DFT results

PdCo₃ in P6̄m2, No. 187
functional: PBEsol
lattice constant a: 2.568 angstrom
unit-cell parameter c: 8.148 angstrom
density: 10.10 g/cm^3
average distance from each atom to its closest neighbor: 2.458 angstrom

ordered Li₂TiSi₀.₅Ge₀.₅O₅ in P4̄m2, No. 115, (001) biaxial strain, ε = +2.4%
functional: PBEsol
lattice constant a: 6.674 angstrom
unit-cell parameter c: 4.239 angstrom
density: 3.379 g/cm^3
average distance from each atom to its closest neighbor: 1.781 angstrom
shortest Li–neighbor distance in the first coordination shell: 2.040 angstrom
longest Li bond length in the first coordination shell: 2.056 angstrom